First-principles data

## TlCu2Te2 in I4/mmm
r2SCAN+rVV10 results
mass density: 8.03 g cm⁻³
decomposition energy (negative if stable): -26 meV atom⁻¹
atomisation energy per atom: 3.31 eV/atom
total DOS at the Fermi energy: 0.33 per eV per atom

## cubic CaYCo₄ in F4̄3m
r²SCAN results
mass density: 6.52 g cm⁻³
decomposition energy (negative if stable): 141 meV atom⁻¹
atomisation energy per atom: 4.14 eV/atom
total DOS at the Fermi energy: 1.23 per eV per atom

## rhombohedral Mg₃TeO₆ in R3̄
r2SCAN+rVV10 results
mass density: 4.50 g cm⁻³
decomposition energy (negative if stable): -46 meV atom⁻¹
atomisation energy per atom: 4.90 eV/atom
measured: density = 4.47 g/cm³ (rhombohedral Mg3TeO6 type, X-ray density)

## trigonal TbScAgGa₃ in P3m1
r²SCAN results
mass density: 7.35 g cm⁻³
decomposition energy (negative if stable): 18 meV atom⁻¹
total DOS at the Fermi energy: 0.21 per eV per atom

## MgBeS2 in I-42d
r2SCAN+rVV10 results
mass density: 2.24 g cm⁻³
decomposition energy (negative if stable): 76 meV atom⁻¹
atomisation energy per atom: 4.36 eV/atom

## Y3Se2S2 in C2/m
r²SCAN results
mass density: 4.54 g cm⁻³
decomposition energy (negative if stable): 3 meV atom⁻¹
atomisation energy per atom: 5.62 eV/atom
total DOS at the Fermi energy: 0.24 per eV per atom

## Ti6Si2B in P-62m
r²SCAN results
mass density: 4.48 g cm⁻³
decomposition energy (negative if stable): -21 meV atom⁻¹
atomisation energy per atom: 5.53 eV/atom
total DOS at the Fermi energy: 0.51 per eV per atom

## orthorhombic Ti₃MoNi in Cmcm
r²SCAN results
mass density: 6.66 g cm⁻³
decomposition energy (negative if stable): 16 meV atom⁻¹
atomisation energy per atom: 5.07 eV/atom
total DOS at the Fermi energy: 0.82 per eV per atom

## cubic FeV₂O₄ in Fd3̄m
r2SCAN+U results
mass density: 4.83 g cm⁻³
decomposition energy (negative if stable): -31 meV atom⁻¹
measured: density = 4.89 g/cm³ (spinel, X-ray density)

## MnCoCuGe2 in Pmma
r²SCAN results
mass density: 7.94 g cm⁻³
decomposition energy (negative if stable): 60 meV atom⁻¹
atomisation energy per atom: 4.01 eV/atom
total DOS at the Fermi energy: 0.39 per eV per atom

## tetragonal ErFe₄Al₈ in I4/mmm
r²SCAN results
mass density: 5.35 g cm⁻³
decomposition energy (negative if stable): -28 meV atom⁻¹
total DOS at the Fermi energy: 0.46 per eV per atom

## CsCl-type GdAl in Pm3̄m
r²SCAN results
mass density: 6.37 g cm⁻³
decomposition energy (negative if stable): 71 meV atom⁻¹
atomisation energy per atom: 4.21 eV/atom
total DOS at the Fermi energy: 0.20 per eV per atom
measured: density = 5.937 g/cm³ (cubic, X-ray density)

## tetragonal La₂FeRhSi₂ in P4̄m2
r²SCAN results
mass density: 6.49 g cm⁻³
decomposition energy (negative if stable): 76 meV atom⁻¹
atomisation energy per atom: 5.27 eV/atom
total DOS at the Fermi energy: 0.77 per eV per atom

## cubic Y₃TeSe₃ in I4₁32
r²SCAN results
mass density: 5.10 g cm⁻³
decomposition energy (negative if stable): 58 meV atom⁻¹
atomisation energy per atom: 5.17 eV/atom
total DOS at the Fermi energy: 0.36 per eV per atom

## cubic Ba₃InO in Pm3̄m
r²SCAN results
mass density: 5.42 g cm⁻³
decomposition energy (negative if stable): -18 meV atom⁻¹
atomisation energy per atom: 3.66 eV/atom
total DOS at the Fermi energy: 1.14 per eV per atom

## monoclinic La₆N₅ in C2/m
r2SCAN+rVV10 results
mass density: 6.79 g cm⁻³
decomposition energy (negative if stable): -4 meV atom⁻¹
atomisation energy per atom: 5.95 eV/atom
total DOS at the Fermi energy: 0.31 per eV per atom

## monoclinic BaPt₂Sb₂ in C2/m
r2SCAN+rVV10 results
mass density: 10.67 g cm⁻³
decomposition energy (negative if stable): -52 meV atom⁻¹
atomisation energy per atom: 4.91 eV/atom
total DOS at the Fermi energy: 0.49 per eV per atom

## rock-salt GaTe in Fm-3m
r2SCAN+rVV10 results
mass density: 6.63 g cm⁻³
decomposition energy (negative if stable): 185 meV atom⁻¹
atomisation energy per atom: 3.00 eV/atom
total DOS at the Fermi energy: 0.36 per eV per atom
measured: GaTe (monoclinic, C2/m): density = 5.44 g/cm³

## cubic TmCu₄Ag in F4̄3m
r²SCAN results
mass density: 10.16 g cm⁻³
decomposition energy (negative if stable): -51 meV atom⁻¹
total DOS at the Fermi energy: 0.56 per eV per atom

## Mn5Co6Si in Immm
r²SCAN results
mass density: 8.06 g cm⁻³
decomposition energy (negative if stable): 49 meV atom⁻¹
atomisation energy per atom: 4.34 eV/atom
total DOS at the Fermi energy: 0.49 per eV per atom

## trigonal Pt₅Ag₇ in P3̄m1
vdW-DF3-opt2 results
mass density: 14.84 g cm⁻³
decomposition energy (negative if stable): 0 meV atom⁻¹
total DOS at the Fermi energy: 0.40 per eV per atom

## monoclinic Ru₃Ir₇ in C2/m
r²SCAN results
mass density: 19.58 g cm⁻³
decomposition energy (negative if stable): 5 meV atom⁻¹
atomisation energy per atom: 6.91 eV/atom
total DOS at the Fermi energy: 0.83 per eV per atom

## tetragonal Sc₂IrO₆ in P4₂/mnm
r²SCAN results
mass density: 5.98 g cm⁻³
decomposition energy (negative if stable): 47 meV atom⁻¹
atomisation energy per atom: 6.00 eV/atom

## FeNb2O6 in Pbcn
r2SCAN+U results
mass density: 5.39 g cm⁻³
decomposition energy (negative if stable): -56 meV atom⁻¹